[DFT-LDA] (0001)-oriented rhombohedral Li₃Ga₂ surface [R3̄m, No. 166], slab thickness = 9.2 Å: density of electronic states g(E) within roughly 0.2 eV on either side of the Fermi level = 0.447 states/eV per atom
[DFT (PBEsol)] (0001)-oriented trigonal Pt₂Ni surface [P3̄m1, No. 164], slab thickness = 19.4 Å: density of electronic states g(E) within roughly 0.2 eV on either side of the Fermi level = 1.496 states/eV per atom, degree of spin polarisation around EF = -54.54 %, maximum atom-resolved spin moment = 0.964 Bohr magnetons
[DFT-LDA] PtIn2, (111) film, about 15 Å thick, with Sn for the outermost In: density of electronic states g(E) within roughly 0.2 eV on either side of the Fermi level = 0.460 states/eV per atom
[DFT (PBEsol)] orthorhombic W₃Mo₂ [Fmmm, No. 69]: density of electronic states g(E) within roughly 0.2 eV on either side of the Fermi level = 0.525 states/eV per atom
[DFT (PBEsol)] (010)-oriented orthorhombic HfW₂TiO₈ surface [Cmmm, No. 65], slab thickness = 10.3 Å: density of electronic states g(E) within roughly 0.2 eV on either side of the Fermi level = 0.537 states/eV per atom
[PBEsol+D3(BJ)+SOC] trigonal SnSTe [P3m1, No. 156], atomically thin sheet, layer count 2: density of electronic states g(E) within roughly 0.2 eV on either side of the Fermi level = 0.337 states/eV per atom
[DFT-LDA] 3R-Nb₂CS₂: density of electronic states g(E) within roughly 0.2 eV on either side of the Fermi level = 0.317 states/eV per atom
[DFT (PBEsol)] (100)-oriented tetragonal NbTiO₄ surface [I4̄m2, No. 119], slab thickness = 3.9 Å: density of electronic states g(E) within roughly 0.2 eV on either side of the Fermi level = 0.380 states/eV per atom
[DFT (PBEsol)] trigonal Cr₂C [P3̄m1, No. 164]: density of electronic states g(E) within roughly 0.2 eV on either side of the Fermi level = 0.720 states/eV per atom, mean magnitude of the group velocity on the Fermi surface = 3.807 10⁵ m/s
[r2SCAN meta-GGA] Cu₂Al₃, (010) surface slab, approximately 9 Å thick, {331} in cubic notation, with tin replacing the outermost aluminum: density of electronic states g(E) within roughly 0.2 eV on either side of the Fermi level = 0.374 states/eV per atom
[r2SCAN meta-GGA] (110)-oriented orthorhombic Ni₂GeSi surface [Pmm2, No. 25], slab thickness = 9.1 Å: density of electronic states g(E) within roughly 0.2 eV on either side of the Fermi level = 0.272 states/eV per atom
[DFT-LDA] (110)-oriented rocksalt HfN surface, slab thickness = 11.3 Å: density of electronic states g(E) within roughly 0.2 eV on either side of the Fermi level = 0.405 states/eV per atom
[DFT (PBEsol)] (112̄0)-oriented hexagonal TiO surface [P6̄m2, No. 187], slab thickness = 8.4 Å: density of electronic states g(E) within roughly 0.2 eV on either side of the Fermi level = 0.756 states/eV per atom
[DFT (PBE)] (101̄0)-oriented trigonal ZrTa₂C₃ surface [P3̄m1, No. 164], slab thickness = 5.6 Å: density of electronic states g(E) within roughly 0.2 eV on either side of the Fermi level = 0.543 states/eV per atom
[DFT (PBE)] ZrSi2 [Cmcm], (001) surface, 9.1 Å film (remark: doubtful): density of electronic states g(E) within roughly 0.2 eV on either side of the Fermi level = 0.326 states/eV per atom
[DFT-LDA] rhombohedral TiBi₂AlO₆ [R3̄, No. 148]: density of electronic states g(E) within roughly 0.2 eV on either side of the Fermi level = 0.311 states/eV per atom
[DFT (PBEsol)] (001)-oriented monoclinic CoNiGeSi surface [P2₁, No. 4], slab thickness = 13.8 Å: density of electronic states g(E) within roughly 0.2 eV on either side of the Fermi level = 0.497 states/eV per atom
[DFT (PBEsol)] CoFe, (010) surface slab, approximately 12 Å thick, {110} in cubic notation, with molybdenum replacing the outermost iron: density of electronic states g(E) within roughly 0.2 eV on either side of the Fermi level = 1.247 states/eV per atom, degree of spin polarisation around EF = -41.26 %, maximum atom-resolved spin moment = 2.556 Bohr magnetons
[PBE+D3(BJ)] monoclinic W₃MoTe₇Se [Pm, No. 6], atomically thin sheet, 1-layer: density of electronic states g(E) within roughly 0.2 eV on either side of the Fermi level = 0.227 states/eV per atom
[PBE+rVV10L] mackinawite (FeS) [P4/nmm]: density of electronic states g(E) within roughly 0.2 eV on either side of the Fermi level = 0.535 states/eV per atom, mean magnitude of the group velocity on the Fermi surface = 3.044 10⁵ m/s
[DFT (PBEsol)] (010)-oriented orthorhombic AuCuSn₂ surface [Imm2, No. 44], slab thickness = 5.2 Å: density of electronic states g(E) within roughly 0.2 eV on either side of the Fermi level = 0.622 states/eV per atom
[DFT (PBE)] (001)-oriented monoclinic Mg₂MnB₆ surface [C2/m, No. 12], slab thickness = 12.4 Å: density of electronic states g(E) within roughly 0.2 eV on either side of the Fermi level = 0.288 states/eV per atom, degree of spin polarisation around EF = 8.18 %
[DFT (PBEsol)] (100)-oriented tetragonal TiVO₄ surface [I4̄m2, No. 119], slab thickness = 5.6 Å: density of electronic states g(E) within roughly 0.2 eV on either side of the Fermi level = 0.327 states/eV per atom, degree of spin polarisation around EF = 81.77 %, maximum atom-resolved spin moment = 0.798 Bohr magnetons
[r2SCAN meta-GGA] (010)-oriented orthorhombic Ca₃Au surface [Pnma, No. 62], slab thickness = 9.7 Å (remark: doubtful): density of electronic states g(E) within roughly 0.2 eV on either side of the Fermi level = 0.828 states/eV per atom
[revPBE] (112̄0)-oriented trigonal Ti₂CN surface [P3̄m1, No. 164], slab thickness = 9.0 Å: density of electronic states g(E) within roughly 0.2 eV on either side of the Fermi level = 0.595 states/eV per atom
[DFT (PBE)] orthorhombic PdSe2 [Pbca], (100) surface, 12.6 Å film: density of electronic states g(E) within roughly 0.2 eV on either side of the Fermi level = 0.471 states/eV per atom
[DFT (PBEsol)] (0001)-oriented trigonal RuIr surface [P3̄m1, No. 164], slab thickness = 8.6 Å: density of electronic states g(E) within roughly 0.2 eV on either side of the Fermi level = 0.914 states/eV per atom
[WC] HfTaNbC3 [Imm2], (010) surface, 6.7 Å film: density of electronic states g(E) within roughly 0.2 eV on either side of the Fermi level = 0.259 states/eV per atom
[optB88-vdW] (101̄0)-oriented trigonal Ti₂HfCN₂ surface [P3̄m1, No. 164], slab thickness = 8.0 Å: density of electronic states g(E) within roughly 0.2 eV on either side of the Fermi level = 0.413 states/eV per atom
[DFT (PBEsol)] (110)-oriented orthorhombic LaGaSb₂ surface [C222₁, No. 20], slab thickness = 8.5 Å (remark: doubtful): density of electronic states g(E) within roughly 0.2 eV on either side of the Fermi level = 0.405 states/eV per atom
[r²SCAN+rVV10] β-Sn [I41/amd], (001) surface, 8.7 Å film (remark: doubtful): density of electronic states g(E) within roughly 0.2 eV on either side of the Fermi level = 0.453 states/eV per atom
[PW91] ZrSeTe [P3m1]: density of electronic states g(E) within roughly 0.2 eV on either side of the Fermi level = 0.260 states/eV per atom, mean magnitude of the group velocity on the Fermi surface = 4.340 10⁵ m/s